LaNiO6I (P312) was studied in CHGNet 0.3.0 (machine-learned potential), where its bulk elastic modulus equals 110 GPa.

U2Cu2In (P4/mbm) was studied in DFT (LDA) (remark: not the ground state), where its volume per atom equals 18.7 Å^3/atom.

Within LDA (VWN), Ta4Nb5 (#139) is found to have a density of states within about 0.2 eV of the Fermi energy of 1.419 states/eV per atom.

Hf3SbN (#221) was studied in r2SCAN+rVV10, where its heat of formation equals -0.78 eV per atom.